Calculated properties

| compound | space group | theory | remark | result |
|---|---|---|---|---|
| Al2Pd3Sc | P4/mmm | r2SCAN | - | unscreened plasma energy of free electrons 5.88 eV; least unscreened plasma energy over polarisations 4.41 eV; lowest plasmon 15.23 eV; plasmonic quality −ε1/ε2 at 633 nm 0.98; sunlight absorbed by an opaque piece 36 %; daylight through a 10 nm film 50 % |
| AlMoTiV | F-43m | r2SCAN | - | unscreened plasma energy of free electrons 2.52 eV; lowest plasmon 17.48 eV; sunlight absorbed by an opaque piece 41 %; daylight through a 10 nm film 18 %; mean interband ε2 from 800 to 2500 nm 47 |
| Mg2NOSc6 | Fm-3m | r2SCAN | metallic, and in good metals electrons carry most of the heat | bulk over shear modulus 1.30; longitudinal sound speed 7.68 km/s; transverse sound speed 4.73 km/s; mean sound speed 5.22 km/s; Debye temperature 591 K; minimum lattice thermal conductivity 1.4 W/(m K) |
| B2FeGaO6 | R-3 | r2SCAN+U | - | shear modulus 110 GPa; Young's modulus 280 GPa; Poisson ratio 0.27; density 4.59 g/cm³; hydrostatic bulk modulus 199 GPa; universal anisotropy index 0.47 |